Simulation summary

YbScRh2Te2 [P-4m2] (+1% biaxial strain parallel to (001)) was studied in HSE06, where its electronic DOS in a window of about ±0.2 eV centered on the Fermi energy equals 0.384 states/eV per atom.

Be2Hf [P6/mmm] ([11-20] axis strained uniaxially by +0.75%) was studied in GW (G0W0 from PBEsol), where its electronic DOS in a window of about ±0.2 eV centered on the Fermi energy equals 0.514 states/eV per atom and its Fermi velocity averaged over the Fermi surface equals 5.328 10⁵ m/s.

CsFeSb [P4/nmm] was studied in LDA, where its electronic DOS in a window of about ±0.2 eV centered on the Fermi energy equals 1.258 states/eV per atom and its largest atomic spin magnetic moment equals 1.951 Bohr magnetons.

ordered NdIn0.5Ga0.5 [P4/mmm] (using the La2InGa cell parameters) was studied in PBEsol+SOC (remark: doubtful), where its electronic DOS in a window of about ±0.2 eV centered on the Fermi energy equals 2.831 states/eV per atom.